## monoclinic tungstic oxide [P2_1/c, #14], point defect Sr_W
hybrid DFT (HSE06) results
nearest-neighbor Sr-O distance (charge state -2): 2.28 Å
magnitude of the Sr displacement from its lattice site for defect charge -2: 0.36 Å
nearest-neighbor Sr-O distance (charge state -4): 2.26 Å
magnitude of the Sr displacement from its lattice site for defect charge -4: 0.16 Å

## rhombohedral PZT 50/50 [R3m, #160], point defect Sr_Pb, Wyckoff 3a site, 9-fold coordinated by O, mean neighbour distance 2.77 Å
DD-RSH-CAM results
remark: this charge state isn't settled
nearest-neighbor Sr-O distance (charge state +4): 2.55 Å
magnitude of the Sr displacement from its lattice site for defect charge +4: 0.26 Å
nearest-neighbor Sr-O distance (charge state 0): 2.61 Å
magnitude of the Sr displacement from its lattice site for defect charge 0: 0.18 Å

## cubic dysprosium(III) oxide [Ia-3, #206], point defect Sr_Dy, Wyckoff 8a site, 6-fold coordinated by O, mean neighbour distance 2.28 Å
DFT (r2SCAN) results
nearest-neighbor Sr-O distance (charge state 0): 2.42 Å
magnitude of the Sr displacement from its lattice site for defect charge 0: 0.04 Å